[PBE] HfZr₂N₃ [P3̄m1, trigonal], Nb_{Hf}, 1 in 4: density of states within about 0.4 eV of the Fermi level = 0.326 states/eV per atom
[PBEsol] (010) PbSi₂Ge₃ surface [Imm2, orthorhombic], 18.3 Å film: density of states within about 0.2 eV of the Fermi level = 0.174 states/eV per atom
[vdW-DF] IrAgSi₂ [Pmn2₁, orthorhombic], Co_{Ir}, 25% Co: density of states within about 0.4 eV of the Fermi level = 0.370 states/eV per atom
[PBEsol] Zr₃Ta₃Mo₂Si₄ [Amm2, orthorhombic], Mn_{Mo} (next to 1 Mo, 4 Si, 6 Ta and 4 Zr), 1 in 4: lattice constant a = 5.103 Å, lattice constant b = 8.663 Å, lattice constant c = 8.846 Å, mean distance from the doped site to its 15 nearest neighbours = 3.013 Å, change in volume per atom = -0.343 %
[MACE-MPA-0 (machine-learned potential)] BaSr [Cmmm]: volume = 58.3 Å³ per atom
[r²SCAN+rVV10] ZrTeSe, sheet (remark: doubtful: it includes the strain energy of another functional's geometry): formation energy = -1.21 eV per atom
[PBE] PtPdNi₂ [Pmmm, orthorhombic], V_{Pt}×, 32-atom cell: mean outward shift of the defect site's first shell of neighbours = -0.062 Å, largest shift of a host atom = 0.066 Å
[r²SCAN] Sn₂Ge₂HfSi₃O₁₆ [Pmm2, orthorhombic]: volume = 9.8 Å³ per atom
[PBEsol] hcp Al [P6₃/mmc, hexagonal], Hᵢ×, 36-atom cell: density of states within about 0.4 eV of the Fermi level = 0.404 states/eV per atom
[PBEsol] SnGeO4 [Cmmm]: formation energy = -1.74 eV per atom
[PBEsol] ordered Ga₀.₅Al₀.₅N [P3m1, trigonal], V_{Ga}×, 36-atom cell (remark: doubtful: the moment doesn't fit the electron count, so bands are partly filled on this k-mesh): net spin moment of the cell = 2.121 μB, largest spin moment on one atom = 0.396 μB
[LDA] SnGe₂SeTe₂ [P3m1, trigonal]: shear modulus (Hill average) = 28.94 GPa, Young's modulus (Hill average) = 71.54 GPa, elastic constant C11 = 103.6 GPa, elastic constant C12 = 23.60 GPa, elastic constant C13 = 29.31 GPa